Computed values

Formula, Space group, Theory, Result
Np3S8Tl4Y, R-3m, r2SCAN+rVV10, EFG Vzz (Y) 1.79 ×10²¹ V/m²; EFG asymmetry parameter η at the Y site 0.00
V2I3Br3, Pm, r2SCAN+U+rVV10, EFG Vzz (V) 7.30 ×10²¹ V/m²; EFG asymmetry parameter η at the V site 0.49; V quadrupolar coupling constant CQ (absolute value) 9.18 MHz; highest-frequency V NQR line 1.92 MHz